GGA-PBEsol predicts that tetragonal LaRuSi3 [I4mm, no. 107] has a shear modulus of 67 GPa and a Young's modulus of 171 GPa.